Computed values

| Crystal | Space group | Theory | Remark | ΔHf [eV/atom] |
|---|---|---|---|---|
| Mg2AgAlS4 | I-42m | PET-OMAD-S+D3(BJ) (machine-learned potential) | - | -1.16 |
| tetragonal Pt4Cu | I4/mmm, no. 139 | optB88-vdW | - | -0.05 |
| hexagonal Ni6InSb | P-6m2, no. 187 | DFT-HSE06 | doubtful: it includes the strain energy of another functional's geometry | -0.11 |
| trigonal ordered MoS0.25Te1.75 | P3m1, no. 156 | BEEF-vdW | - | -0.29 |
| cubic Pt7Al | Fm-3m, no. 225 | DFT (LDA) | doubtful: it includes the strain energy of another functional's geometry | -0.35 |
| Ti2SiO6 | P-31m | DFT-r2SCAN | - | -2.97 |
| chalcopyrite ZnSiN2 | - | DFT-PBEsol | - | -0.92 |
| tetragonal VW2MoSi8 | P4/mmm, no. 123 | PET-OMat-S (machine-learned potential) | - | -0.40 |
| LaCu2Zn3 | P6/mmm | SOGGA | - | -0.28 |
| Hf3Ru2Ni | P4/mmm | SCAN+rVV10 | doubtful: it includes the strain energy of another functional's geometry | -0.75 |
| Zr2InSn | P4/mmm | BLYP | - | -0.21 |
| rhombohedral MgScSe2 | R-3m, no. 166 | SCAN | - | -1.53 |
| trigonal ZrTi2Os3 | P-3m1, no. 164 | DFT-PBEsol | - | -0.61 |
| LiSrP | P63/mmc | DFT-HSE06 | - | -1.08 |
| tetragonal CaLiAs | I4/mmm, no. 139 | PET-OMAD-S (machine-learned potential) | - | -0.91 |
| orthorhombic Ta2Nb2CN3 | Amm2, no. 38 | DFT-r2SCAN | - | -1.10 |
| P2O2Se | I4/mmm | DFT (LDA) | - | -0.55 |
| Mg3BeSe2Te2 | R3m | PET-OMat-S+D3(BJ) (machine-learned potential) | - | -0.85 |
| tetragonal La2Pd2PAsO2 | P4mm, no. 99 | DFT-HSE06 | - | -2.04 |
| tetragonal InBSb2 | P-4m2, no. 115 | DFT-PBEsol | - | 0.40 |
| tetragonal Sc2ZnGa | P4/mmm, no. 123 | rev-vdW-DF2 | - | -0.54 |
| Ca2CuGa | Fm-3m | PBEsol+D3 | - | -0.23 |
| monoclinic ordered K1.5Rb0.5AuP | Pm, no. 6 | DFT-HSE06 | - | -0.50 |
| CdHg2ZnTe4 | Pmm2 | DFT-PBEsol | - | -0.26 |
| rhombohedral Nb4Rh | R-3m, no. 166 | DFT-PBEsol | - | -0.16 |
| Cs2CdSnCl6 | Fm-3m | DFT-PBEsol | - | -1.54 |
| cubic MgTiAuPd | F-43m, no. 216 | r²SCAN+SOC | - | -0.58 |
| monoclinic Sr6SSe3Te2 | C2/m, no. 12 | DFT-r2SCAN | - | -2.25 |
| tetragonal Ag2ZnZrTe4 | I-4, no. 82 | DFT-HSE06 | - | -0.51 |
| monoclinic OsInO4 | P21/c, no. 14 | rev-vdW-DF2 | doubtful: it includes the strain energy of another functional's geometry | -1.32 |
| tetragonal ordered Mg0.5Zn0.5SiN2 | I-4, no. 82 | vdW-DF | doubtful: it includes the strain energy of another functional's geometry | -1.12 |
| orthorhombic Mo2RhCu | Pmmm, no. 47 | DFT-r2SCAN | - | 0.03 |